First-principles data

amorphous SiO2 with 4.1×10¹⁴ OH/cm², reaction O-[C5H13O2Si]* + Ru(EtCp)(dmpd) → O-Ru(EtCp)* + [C5H13O2Si]dmpd (Ru(EtCp)(dmpd) = (2,4-dimethylpentadienyl)(ethylcyclopentadienyl)ruthenium) at a full inhibitor layer of trimethoxy(propyl)silane (bound by Si(nPr)(OMe)3 + H* → SiC5H13O2* + CH4O; 2.8 per nm²), 1.45 nm² supercell
functional: optB88-vdW//r2SCAN+rVV10
remark: not checked against measurements; a structure isn't fully relaxed; from a constrained structure, not a true saddle; one patch of a glass that a learned potential made; the slab has a lower form
transition-state energy referenced to the reactants at infinite separation: 4.59 eV
activation energy E_a referenced to the adsorbed state: 5.47 eV

amorphous HfO2 with 6.7×10¹⁴ OH/cm², reaction [C4H9S]* + HfCp(NMe2)3 → NMe2* + [C4H9S]Hf(C5H5)(NMe2)2 (HfCp(NMe2)3 = (cyclopentadienyl)tris(dimethylamido)hafnium) at a full inhibitor layer of butanethiol (bound by BuSH + OH* → C4H9S* + H2O; 3.3 per nm²), 1.19 nm² supercell
functional: rev-vdW-DF2//r2SCAN+rVV10
remark: not checked against measurements; from a constrained structure, not a true saddle; one patch of a glass that a learned potential made
transition-state energy referenced to the reactants at infinite separation: 0.77 eV
activation energy E_a referenced to the adsorbed state: 1.50 eV

W(110) (clean surface), reaction Hf(OiPr)4 → Hf(OiPr)3* + OiPr* (Hf(OiPr)4 = tetraisopropoxohafnium) at a full inhibitor layer of (dimethylamino)trimethylsilane (bound by SiMe3(NMe2) → SiC5H14N* + ½ H2; 2.0 per nm²), 1.48 nm² supercell
functional: rev-vdW-DF2//r2SCAN+rVV10
remark: not checked against measurements; the inhibitors move aside, over an unknown barrier
transition-state energy referenced to the reactants at infinite separation: 2.43 eV
activation energy E_a referenced to the adsorbed state: 3.16 eV
shift of the transition-state energy by the inhibitor, inhibited less uninhibited surface, each at its best site: 5.33 eV

Ru(0001) (clean surface), reaction HfI4 → HfI3* + I* at a full inhibitor layer of pyridine (bound by pyridine → pyridine*; 2.5 per nm²), less one molecule per cell,, 1.57 nm² supercell
functional: rev-vdW-DF2//r2SCAN+rVV10
remark: not checked against measurements; other bonds change too; the inhibitors move aside, over an unknown barrier
transition-state energy referenced to the reactants at infinite separation: -3.33 eV
activation energy E_a referenced to the adsorbed state: 0.18 eV
shift of the transition-state energy by the inhibitor, inhibited less uninhibited surface, each at its best site: 1.60 eV
reaction energy to the adsorbed products, relative to the separated reactants: -3.41 eV

Mo(110) (clean surface), reaction [C2H5O]* + Mo(cht)(CO)3 → [C2H5O]Mo(cht)(CO)2* + CO (Mo(cht)(CO)3 = tricarbonyl(cycloheptatriene)molybdenum) at a full inhibitor layer of ethanol (bound by EtOH → C2H5O* + ½ H2; 5.9 per nm²), 1.54 nm² supercell
functional: rev-vdW-DF2//r2SCAN+rVV10
remark: not checked against measurements; from a constrained structure, not a true saddle; the constraint may raise the top
transition-state energy referenced to the reactants at infinite separation: 2.08 eV
activation energy E_a referenced to the adsorbed state: 2.60 eV

amorphous Al2O3 with 7.2×10¹⁴ OH/cm², reaction O-H* + MoOCl4 → O-MoOCl3* + HCl at a full inhibitor layer of ethanol (bound by EtOH + OH* → C2H5O* + H2O; 5.4 per nm²), less one molecule per cell,, 1.11 nm² supercell
functional: HSE06-D3(BJ)//r2SCAN+rVV10
remark: not checked against measurements; from a constrained structure, not a true saddle; one patch of a glass that a learned potential made; the slab has a lower form
transition-state energy referenced to the reactants at infinite separation: 1.16 eV
activation energy E_a referenced to the adsorbed state: 1.95 eV
shift of the transition-state energy by the inhibitor, inhibited less uninhibited surface, each at its best site: 2.54 eV

NH2/NH-terminated amorphous Si3N4 (4.3 NH2/nm², 4.3 NH/nm²), reaction [C2H3O2]* + Hf(MeCp)2Me(OMe) → Me* + [C2H3O2]Hf(MeCp)2(OMe) (Hf(MeCp)2Me(OMe) = methoxo(methyl)bis(methylcyclopentadienyl)hafnium) at a full inhibitor layer of acetic acid (bound by AcOH + NH2* → C2H3O2* + NH3; 4.3 per nm²), 1.16 nm² supercell
functional: rev-vdW-DF2//r2SCAN+rVV10
remark: not checked against measurements; an unconfirmed saddle; its edge-sharing tetrahedra may be unusually reactive; one patch of a glass that a learned potential made; the slab has a lower form
transition-state energy referenced to the reactants at infinite separation: 2.18 eV
activation energy E_a referenced to the adsorbed state: 2.92 eV

clean Si(111)-2×2 with adatoms, reaction NH3(g) → NH2* + H* (dissociative adsorption; NH2 goes to the Si adatom and H to the Si rest atom) at an adatom and the nearest rest atom (bare Si and bare Si), 1.54 nm² supercell
functional: r2SCAN+rVV10
remark: this method missed its lab check on barriers; a spin crossing wasn't calculated
E(TS) − E(separated reactants): -0.32 eV
reverse barrier: 1.80 eV

Cu(111) (clean surface), reaction [C5H7O2]* + Hf(NMe2)4 → NMe2* + [C5H7O2]Hf(NMe2)3* (Hf(NMe2)4 = tetrakis(dimethylamido)hafnium) at a full inhibitor layer of acetylacetone (enol) (bound by Hacac → C5H7O2* + ½ H2; 2.7 per nm²), less one molecule per cell,, 1.48 nm² supercell
functional: optB88-vdW//r2SCAN+rVV10
remark: not checked against measurements; from a constrained structure, not a true saddle
transition-state energy referenced to the reactants at infinite separation: -1.43 eV
activation energy E_a referenced to the adsorbed state: -0.22 eV

clean TiN (100) facet, reaction [C2H3O2]* + Ru(EtCp)(dmpd) → dmpd* + [C2H3O2]Ru(EtCp)* (Ru(EtCp)(dmpd) = (2,4-dimethylpentadienyl)(ethylcyclopentadienyl)ruthenium) at a full inhibitor layer of acetic acid (bound by AcOH → C2H3O2* + ½ H2; 5.6 per nm²), less one molecule per cell,, 1.78 nm² supercell
functional: r2SCAN+rVV10
remark: not checked against measurements; from a constrained structure, not a true saddle
transition-state energy referenced to the reactants at infinite separation: 3.26 eV
activation energy E_a referenced to the adsorbed state: 4.54 eV